diamond cubic elemental silicon, B-Mn pair (B_Si–Mnᵢ), overall spin moment 5 μB when the defect charge is +1, 4 μB when it is 0
functional: r²SCAN
mass-weighted atomic displacement between the relaxed +1 and 0 charge states: 0.87 amu^½ Å
largest atomic displacement between the +1 and 0 charge states: 0.06 Å